PET-OMat-S (machine-learned potential) predicts that a neutral N-site vacancy (site 1 of 3) in rhombohedral Hf₃ZrCN₃ (space group R3m, #160) (32-atom supercell, elemental reference states) has a defect formation enthalpy ΔHf of 3.66 eV.